First-principles data

## H in place of one Rh atom in the top plane of the Rh(100) surface, H sits at the side of the vacancy, whose formation is included
rev-vdW-DF2 results
remark: metastable, as the impurity lies lower away from the site
Δz of H from the topmost clean-surface atoms (positive outward): -0.59 angstrom
Δr(H) relative to the lattice site: 1.17 angstrom
d_min(H–Rh): 1.83 angstrom
H Bader charge: -0.10 e
max. host atom displacement: 0.09 angstrom

## H substituting for one Sc atom at a depth of 4.8 Å in Sc-terminated ScSi(010), axes c < a < b, H sits at the side of the vacancy, whose formation is included
rev-vdW-DF2 results
Δz of H from the topmost clean-surface atoms (positive outward): -3.84 angstrom
Δr(H) relative to the lattice site: 2.35 angstrom
d_min(H–Sc): 2.05 angstrom
d_min(H–Si): 2.46 angstrom
H Bader charge: -0.55 e
max. host atom displacement: 0.10 angstrom

## H in place of one Ru atom 2.3 Å below the Ru(10-11) surface, H sits at the side of the vacancy, whose formation is included
rev-vdW-DF2 results
Δz of H from the topmost clean-surface atoms (positive outward): -2.91 angstrom
Δr(H) relative to the lattice site: 1.16 angstrom
d_min(H–Ru): 1.83 angstrom
H Bader charge: -0.13 e
max. host atom displacement: 0.10 angstrom

## interstitial hydrogen just below the molybdenum (111) surface, the most weakly bound atom of an adsorbed layer of 15.5 H atoms/nm² (8 per cell), with the others left on the surface, most stable site 2.15 to 4.3 Å deep
rev-vdW-DF2 results
Δz of H from the topmost clean-surface atoms (positive outward): -4.68 angstrom
d_min(H–Mo): 1.83 angstrom
nearest-neighbor H–H distance between this atom and the rest of the layer: 5.47 angstrom
H Bader charge: -0.49 e